Calculated properties

* pseudomorphic Os on Ta(110): RPBE (remark: the same calculation in r2SCAN+rVV10 missed its lab check on wetting) formation energy per atom of monolayer 1 relative to the unstrained bulk metal (negative = wetting) 0.10 eV, energy per atom to add ML 2, referenced to strain-free bulk metal 0.92 eV, energy per atom to add ML 3, referenced to strain-free bulk metal 0.53 eV, change in surface energy on adding the first monolayer, relative to the bulk metal 0.19 J/m², adsorption energy per atom of the first monolayer, free-atom reference (positive = exothermic) 7.50 eV, energy change per atom on swapping the first monolayer with the substrate's outermost layer -0.15 eV